rhombohedral CaNi4O8 (calcium nickel oxide) (R-3m, rhombohedral) by DFT (LDA) (remark: doubtful: the moment doesn't fit the electron count, so bands are partly filled on this k-mesh) => maximum spin magnetic moment on a single atom 1.409 μB
chalcopyrite copper indium telluride, lutetium-on-indium substitution, substituted fraction x = 1/8 by vdW-DF-C09 (remark: doubtful: it includes the strain energy of another functional's geometry) => substitutional energy -1.45 eV
cubic AuBiTe (gold bismuth telluride) (P2_13, cubic), (001)-oriented surface, film 3.4 angstroms in thickness by hybrid DFT (HSE06) => calculated minimum direct energy gap 1.290 eV
Mo2STe3, two-dimensional structure by DFT-PBEsol (remark: doubtful) => IP 5.23 eV
TiNiCu2 (P4/nmm), (001) surface, 10.4 Å film by DFT-PBEsol => surface energy per unit area 2.32 J m⁻²
monoclinic Hf3Se4 (hafnium selenide) (C2/m, monoclinic), (010)-oriented surface, film 8.9 angstroms in thickness by hybrid DFT (HSE06) => workfunction 3.88 eV
trigonal Cs2TcF6 (cesium technetium fluoride) (P-3m1, trigonal), (11-20)-oriented surface, film 12.4 angstroms in thickness by hybrid DFT (HSE06) (remark: doubtful: the average over energy may be far from the value at the Fermi level itself, and can even change the other way) => density of states N(E) averaged over approximately EF ± 0.2 eV 0.605 states/eV per atom
tetragonal GeS2 (germanium(IV) sulfide) (I-42d, tetragonal), beryllium-on-germanium substitution, substituted fraction x = 1/10 by SOGGA => net magnetic moment of the simulation cell (spin only) 1.999 μB, maximum spin magnetic moment on a single atom 0.260 μB
Sr2Rh5Zn5 (Pmmm) by optB88-vdW => density of states N(E) averaged over approximately EF ± 0.4 eV 0.636 states/eV per atom
Pu4SbP3 (Pm-3m) by hybrid DFT (HSE06) => magnetic moment 2.49 μ_B/atom
cubic caesium cadmium chloride, neutral interstitial hydrogen atom, supercell size: 35 atoms, reference: pure elements by hybrid DFT (HSE06) (remark: doubtful: it includes the strain energy of another functional's geometry) => energy of formation 2.16 eV
tetragonal VNbMo2O10 (vanadium niobium molybdenum oxide) (P4mm, tetragonal), neutral interstitial oxygen, 28-atom supercell by PBEsol+DMFT => maximum dynamically screened moment of a d shell in the paramagnetic state 0.949 μB, maximum instantaneous local moment of a d shell 1.614 μB